Calculated properties

Crystal & Symmetry & Functional & Result \\
\hline
Ag7NbS6 & Pc & r2SCAN & Bader partial charge averaged over Ag sites 0.39 e; Bader partial charge averaged over Nb sites 1.86 e; Bader partial charge averaged over S sites -0.76 e \\
Ti5CrRu4 & P4/mmm & r2SCAN & Bader partial charge averaged over Ti sites 1.35 e; Bader partial charge averaged over Cr sites -0.78 e; Bader partial charge averaged over Ru sites -1.49 e \\
Sr6As3N & P21/c & r2SCAN+rVV10 & Bader partial charge averaged over Sr sites 1.37 e; Bader partial charge averaged over As sites -2.06 e; Bader partial charge averaged over N sites -2.06 e \\
HfTi2Pd9 & P4/mmm & r2SCAN & Bader partial charge averaged over Hf sites 1.85 e; Bader partial charge averaged over Ti sites 1.57 e; Bader partial charge averaged over Pd sites -0.55 e \\
Mg3Cu2 & P4/mbm & r2SCAN & Bader partial charge averaged over Mg sites 1.44 e; Bader partial charge averaged over Cu sites -2.16 e \\
Ba4Pt2CuZn & P-6m2 & r2SCAN+rVV10 & Bader partial charge averaged over Ba sites 0.84 e; Bader partial charge averaged over Pt sites -1.48 e; Bader partial charge averaged over Cu sites -0.30 e; Bader partial charge averaged over Zn sites -0.10 e \\
La2ScMgO & P4/mmm & r2SCAN & Bader partial charge averaged over La sites 0.76 e; Bader partial charge averaged over Sc sites 0.20 e; Bader partial charge averaged over Mg sites -0.22 e; Bader partial charge averaged over O sites -1.50 e \\
FrHS3 & P21 & r2SCAN+rVV10 & Bader partial charge averaged over Fr sites 0.84 e; Bader partial charge averaged over H sites 0.13 e; Bader partial charge averaged over S sites -0.32 e \\
ScIr4CuGa2 & P4/mmm & r2SCAN & Bader partial charge averaged over Sc sites 1.61 e; Bader partial charge averaged over Ir sites -0.86 e; Bader partial charge averaged over Cu sites 0.33 e; Bader partial charge averaged over Ga sites 0.76 e \\
CaMgNiH4 & P213 & r2SCAN & Bader partial charge averaged over Ca sites 1.49 e; Bader partial charge averaged over Mg sites 1.62 e; Bader partial charge averaged over Ni sites -0.60 e; Bader partial charge averaged over H sites -0.63 e \\
Sr3Pt2Al2 & Pbcm & r2SCAN & Bader partial charge averaged over Sr sites 1.29 e; Bader partial charge averaged over Pt sites -2.52 e; Bader partial charge averaged over Al sites 0.58 e \\
FrAmNb2O7 & Pmc21 & r2SCAN & Bader partial charge averaged over Fr sites 0.91 e; Bader partial charge averaged over Am sites 2.12 e; Bader partial charge averaged over Nb sites 2.82 e; Bader partial charge averaged over O sites -1.24 e \\
α-BaB2O4 & - & r2SCAN & Bader partial charge averaged over Ba sites 1.68 e; Bader partial charge averaged over B sites 2.41 e; Bader partial charge averaged over O sites -1.62 e \\
La7Pt2Zn & P4/mbm & r2SCAN & Bader partial charge averaged over La sites 0.79 e; Bader partial charge averaged over Pt sites -2.02 e; Bader partial charge averaged over Zn sites -1.52 e \\
Y2Ni3CuAs4 & P-4m2 & r2SCAN & Bader partial charge averaged over Y sites 1.77 e; Bader partial charge averaged over Ni sites -0.23 e; Bader partial charge averaged over Cu sites 0.02 e; Bader partial charge averaged over As sites -0.72 e \\
BaCdAsF & P4/nmm & r2SCAN & Bader partial charge averaged over Ba sites 1.57 e; Bader partial charge averaged over Cd sites 0.43 e; Bader partial charge averaged over As sites -1.14 e; Bader partial charge averaged over F sites -0.86 e \\